First-principles data

Na₂Zn₂S₃(10-2) surface in P2₁/c was studied in r²SCAN+rVV10, where its specific surface energy equals 0.41 J m-2.
Within DFT (r2SCAN), CaSnTeO₆(0001) surface in P312 is found to have a specific surface energy of 0.89 J m-2.
Within DFT (r2SCAN), La₈CrV₇O₃₂(011) surface in P1 is found to have a specific surface energy of 0.61 J m-2.
Within DFT (r2SCAN), Ba₈La₁₅RhO₃₂(02-21) surface in R-3m is found to have a specific surface energy of 0.93 J m-2.
Within DFT (r2SCAN), the (310) surface of YZr4N4 in I4/m is found to have a specific surface energy of 1.46 J m-2.
Within DFT (r2SCAN), Ga₄GeSb₂Te(101) surface in I-42m is found to have a specific surface energy of 0.64 J m-2.
Within r²SCAN+rVV10, the (11-23) surface of Pd20Te7 in R-3 is found to have a specific surface energy of 1.23 J m-2.
Within DFT (r2SCAN), the (001) surface of Sc16Co24Ir7As in C2/m is found to have a specific surface energy of 2.07 J m-2.
Ti₃Ga₂C₂(0001) surface in P-3m1 was studied in DFT (r2SCAN), where its specific surface energy equals 1.14 J m-2.
Within DFT (r2SCAN), Mn₆Zn₂CN(100) surface in P4/mmm is found to have a specific surface energy of 1.41 J m-2.
The (21-30) surface of Ta3S4 in P63/m was studied in DFT (r2SCAN), where its specific surface energy equals 0.93 J m-2.
ScRuP(20-21) surface in P-62m was studied in DFT (r2SCAN), where its specific surface energy equals 1.85 J m-2.
The (10-12) surface of Ta5P6 in P63/mcm was studied in DFT (r2SCAN), where its specific surface energy equals 1.09 J m-2.
Within RPBE, SmMn₆Ge₆(0001) surface in P6/mmm is found to have a specific surface energy of 1.40 J m-2.
Within r²SCAN+rVV10, Mg₂ZnAs₂(10-12) surface in P3m1 is found to have a specific surface energy of 0.77 J m-2.
Within DFT (r2SCAN), Sr₂V₅O₉(100) surface in P4/mmm is found to have a specific surface energy of 1.33 J m-2.